Q: What does HSE06 give for H_i in a-InGaZnO4 (quench rate 3 K/ps) (mean over 3 sites with 1 In + 1 Ga + 1 Zn around the hydroxyl's O) (remark: a learned potential made the glass; not checked against measurements)?
A: The lowest single-hop barrier (charge +1, the proton moves to another O) is 0.71 eV.